First-principles data

A (11-20) slab of B3AlN4 (P3m1, #156) (4.0 Å thin film) was studied in SevenNet-l3i5 (machine-learned potential), where its surface energy equals 1.1 J/m2.
In the lab, LaCuOSe (P4/nmm) shows a band gap of 2.8 eV (direct). LaCuOSe (P4/nmm) was studied in PBE+D3, where its calculated smallest direct gap equals 1.586 eV.
Within PBE+D3(BJ), ordered HfS1.5Te0.5 (P3m1, #156) (remark: doubtful) is found to have a density of states within about 0.4 eV of the Fermi level of 0.180 states/eV per atom.
Within PET-OMAD-S (machine-learned potential), a Pb atom occupying a Ge lattice site (Pb_Ge) (site 2 of 7) in ordered Si0.5Ge0.5 (Cm, #8) (1 out of 21) is found to have a substitution energy of 1.2 eV.
Within PBEsol, a Sb atom occupying a Ge lattice site (Sb_Ge) in ordered Si0.5Ge0.25Sn0.25 (R3m, #160) (14.3% Sb-doped, under -2.4% (0001) epitaxial strain) is found to have a lattice constant a of 3.966 Å, a lattice constant c of 20.59 Å, a mean distance from the doped site to its 4 nearest neighbours of 2.694 Å and a change in volume per atom of 1.106 %.
Within PBE, the (110) surface of LuReNiAl (F-43m) (8.9 Å film) (remark: doubtful: it includes the strain energy of another functional's geometry) is found to have a surface energy of 1.0 J/m2.
Experiment gives Zr3N4 (cubic Th3P4 type, I-43d) a band gap of 1.6 eV (direct; spectroscopy combined with theory, soft X-ray spectroscopy). Within LDA, trizirconium tetranitride (I41/amd, #141) is found to have a calculated widest gap near the Fermi level of 0.481 eV and a calculated gap between filled and empty levels of 0.481 eV.
A (11-20) slab of Au3AgIn (P3m1, #156) (4.6 Å thin film) was studied in PET-OMat-S (machine-learned potential), where its surface energy equals 0.6 J/m2.
Within r2SCAN, the neutral P self-interstitial (P_i) in ordered Al0.75In0.25P0.25As0.75 (Pm, #6) (32-atom supercell, referenced to the pure elements) (remark: doubtful: it includes the strain energy of another functional's geometry) is found to have a defect formation energy of 2.6 eV.
A (100) slab of ordered W0.5Mo0.5Si2 (C2/m, #12) (4.1 Å thin film) was studied in r2SCAN, where its density of states within about 0.2 eV of the Fermi level equals 0.729 states/eV per atom.
The (100) surface of YNi2B2C (I4/mmm) (5.3 Å film) was studied in PBE+rVV10L, where its density of states within about 0.2 eV of the Fermi level equals 0.542 states/eV per atom.
Within HSE06@PBE, a (100) slab of ordered CdS0.5Se0.5 (Pmn21, #31) (8.3 Å thin film) is found to have a calculated band gap of 2.6 eV.
Within HSE06@PBE, a F atom occupying an O lattice site (F_O) in CsAuO (I4/mmm, #139) (dopant: F, 25%) is found to have a calculated gap between filled and empty levels of 1.138 eV, a net spin moment of the cell of 1 μB and a largest spin moment on one atom of 0.164 μB.
Within PBE+D3(BJ), a sheet of WSTe (R3m) (3 layers) (remark: doubtful) is found to have a work function of 3.0 eV.
Within PBEsol, a (010) slab of nisbite (nickel diantimonide) (9.4 Å thin film) is found to have a density of states within about 0.2 eV of the Fermi level of 0.531 states/eV per atom.
Within PET-MAD-S 1.6+D3(BJ) (machine-learned potential), a (10-10) slab of PbCa2F6 (P-3m1, #164) (10.3 Å thin film) is found to have a surface energy of 0.8 J/m2.